substrate-free HfO₂ film 8 cation layers thick, cut parallel to the (112) plane of the tetragonal P42/nmc crystal, indices referred to a 3.6 × 3.6 × 5.2 Å cell, 1 × (2 N substituting for 3 O) per 36 Å² surface cell on each side by one-shot HSE06 on r²SCAN+rVV10 orbitals and geometries (remark: not checked against measurements; the bare film is only metastable; it may have no barrier to the lower form; only metastable) -> energy change from the bare film (per 3 O replaced by 2 N, taking up NH3 and giving off H2O, negative if favorable) 3.756 eV, change in ionisation energy from the bare film (from the bulk band edge, mean of both faces) 0.06 eV